According to r²SCAN ΔSCF on r²SCAN+rVV10 geometries, a Cl atom (bonded to 3 Ru of the surface) of reacted WOCl4 (split into Cl3OW (on Ru) and Cl (on Ru)) on uncovered (0001) face of ruthenium (coverage 0.99 per nm²) (remark: not checked against measurements; other products may be lower) has a Cl 2p3/2 BE shift (after adding the work function of the surface without adsorbates, reference: Cl attached to W in WOCl4 vapor) of -2.10 eV, an initial-state contribution to the Cl 2p3/2 core-level shift relative to Cl bonded to W in gas-phase WOCl4, with the work function of the adsorbate-free surface added of 0.62 eV and a final-state contribution to the Cl 2p3/2 core-level shift relative to Cl bonded to W in gas-phase WOCl4, with the work function of the adsorbate-free surface added of -2.72 eV. At the ωB97M-V//r²SCAN+rVV10 level, the reaction Ru(C6H6)(chd) → Ru(C6H6)* + chd (Ru(C6H6)(chd) = (benzene)(1,3-cyclohexadiene)ruthenium) at a full inhibitor layer of bis(dimethylamino)dimethylsilane (bound by SiMe2(NMe2)2 + H* → SiC4H12N* + C2H7N; 2.1 per nm²) on amorphous SiO2 surface bearing 4.1 OH groups per nm² (1.45 nm² cell) (remark: not checked against measurements; from a constrained structure, not a true saddle; includes a rearrangement of the surface; one patch of a glass that a learned potential made; the constraint may raise the top; the products lie above the transition state; the slab has a lower form) shows a ΔETS (vs. separated reactants) of 2.61 eV and a shift of the transition-state energy by the inhibitor, inhibited less uninhibited surface, each at its best site of 1.87 eV. According to LAK on r²SCAN geometries, an In atom (bonded to 5 O at 2.06 to 2.24 Å) in amorphous In-Ga-Zn oxide (In:Ga:Zn = 10:1:1) (defect-free, quenched sample 3) (remark: such values missed their lab check, which had only other elements; a learned potential made the glass) has a ¹¹⁵In NMR quadrupolar coupling parameter C_Q of -253 MHz. At the r²SCAN level, a peroxide defect formed by hole self-trapping (charge state +2) in amorphous In-Ga-Zn-O (In:Ga:Zn = 1:3:6) (on atoms within a few Å of an O site at the top of the valence band, originally bonded to Zn at 1.83 Å, Zn at 1.84 Å, Zn at 1.89 Å) (remark: a learned potential made the glass; not checked against measurements, and a related check on crystals missed; one site in one model; the holes would rather be in the valence band) shows an Ec − ε(2+/0) of 2.02 eV and an ε(2+/0) − Ev of -0.50 eV.